| formula | symmetry | case | functional | result |
|---|---|---|---|---|
| V₃Ru₄Si | No. 166 | (11-20) slab | DFT (r2SCAN) | r²SCAN ΔE_ads(H) -0.94 eV; adsorption energy of CO calculated with the r²SCAN functional -2.466 eV; difference in adsorption energy (H minus CO) at the r2SCAN level 1.53 eV |
| ScZr2N3 | Immm | - | DFT (r2SCAN) | r²SCAN ΔE_ads(H) -0.25 eV |
| Ta₄In | No. 12 | (100) slab | DFT (r2SCAN) | r²SCAN ΔE_ads(H) -1.221 eV |
| Pt₂Ge₃ | No. 62 | (410) slab | DFT (r2SCAN) | r²SCAN ΔE_ads(H) -0.31 eV; r²SCAN ΔE_ads(O) 0.17 eV; r2SCAN-calculated ΔΔE_ads(H − O) -0.48 eV |
| La₅Ni₆In₁₁ | No. 65 | (010) slab | DFT (r2SCAN) | r²SCAN ΔE_ads(H) -0.44 eV; r²SCAN ΔE_ads(S) -2.39 eV; r2SCAN-calculated ΔΔE_ads(H − S) 1.95 eV |
| Hf₂NbMn₈Al | No. 156 | (10-10) slab, slab: large | DFT (r2SCAN) | r²SCAN ΔE_ads(H) -1.03 eV; r²SCAN ΔE_ads(S) -3.46 eV; r2SCAN-calculated ΔΔE_ads(H − S) 2.42 eV |
| La₄Mg₃Rh₂ | No. 10 | (100) slab | DFT (r2SCAN) | r²SCAN ΔE_ads(H) -0.63 eV; adsorption energy of CH₃ calculated with the r²SCAN functional 0.13 eV; difference in adsorption energy (H minus CH₃) at the r2SCAN level -0.76 eV |
| α-antimony(III) telluride | - | (0001) slab | DFT (r2SCAN) | r²SCAN ΔE_ads(H) 1.175 eV; adsorption energy of CO calculated with the r²SCAN functional -0.03 eV; difference in adsorption energy (H minus CO) at the r2SCAN level 1.20 eV |
| DyPd₂Si₂ | No. 139 | - | DFT (r2SCAN) | r²SCAN ΔE_ads(H) -0.46 eV; adsorption energy of CO calculated with the r²SCAN functional -1.155 eV; difference in adsorption energy (H minus CO) at the r2SCAN level 0.70 eV |
| Ta8Ir | R-3 | slab: large | DFT (r2SCAN) | r²SCAN ΔE_ads(H) -1.133 eV |
| Zr₅Sn₃C | No. 193 | (10-10) slab | DFT (r2SCAN) | r²SCAN ΔE_ads(H) -0.85 eV |
| face-centered cubic platinum | - | (111) slab | DFT (r2SCAN) | r²SCAN ΔE_ads(H) -0.54 eV; adsorption energy of CO calculated with the r²SCAN functional -1.91 eV; difference in adsorption energy (H minus CO) at the r2SCAN level 1.37 eV |
| antipovite (Cu₅O₂(PO₄)₂) | - | (001) slab | DFT (r2SCAN) | r²SCAN ΔE_ads(H) -0.36 eV |
| Pt₂Cu | No. 62 | (203) slab, slab: large | DFT (r2SCAN) | r²SCAN ΔE_ads(H) -0.81 eV; adsorption energy of OOH calculated with the r²SCAN functional 2.86 eV; difference in adsorption energy (H minus OOH) at the r2SCAN level -3.67 eV |
| ScMn₆Sn₆ | No. 191 | (0001) slab | DFT (r2SCAN) | r²SCAN ΔE_ads(H) -0.33 eV; r²SCAN ΔE_ads(S) -1.59 eV; r2SCAN-calculated ΔΔE_ads(H − S) 1.26 eV |
| Fe₂VSe₃ | No. 63 | (113) slab, slab: large | DFT (r2SCAN) | r²SCAN ΔE_ads(H) 0.03 eV |